We ran r²SCAN on a complex of a Mg substitutional on Hf and a Ta substitutional on Hf in orthorhombic hafnium dioxide (Pca21, orthorhombic) (most stable configuration of each charge state) (remark: its two charges lie on unlike sites or axes; not checked against measurements) and found that its transition level above valence band (-1/-2) is 4.27 eV, its pressure coefficient of the transition level's height above the valence band (-1/-2) is 20 meV/GPa and its pressure coefficient of the transition level's depth below the conduction band (-1/-2) is -9 meV/GPa. We ran r²SCAN+rVV10 on a complex of two neighboring C_S defects, one in each S plane, in free-standing single-layer 2H-MoS2 (remark: such values missed their lab check) and found that its transition level above valence band (-1/-2) is 1.96 eV, its transition level below conduction band (-1/-2) is -0.20 eV and its transition level relative to the vacuum level (-1/-2) is -4.20 eV. We ran r²SCAN on a complex of a B substitutional on Si and a Be substitutional on Si in 4H-carborundum (most stable configuration of each charge state) (remark: the pair may not be bound; not checked against measurements) and found that its transition level above valence band (-1/-2) is 0.92 eV, its pressure coefficient of the transition level's height above the valence band (-1/-2) is -1 meV/GPa and its pressure coefficient of the transition level's depth below the conduction band (-1/-2) is 3 meV/GPa. When Ni on Mg's site in MgO (Fm-3m) (net spin 2 μB at charge 0 and 1 μB at charge -1) is calculated with r²SCAN (remark: this method missed its lab check), the transition level above valence band (0/-1) is 4.87 eV and the transition level below conduction band (0/-1) is 0.82 eV.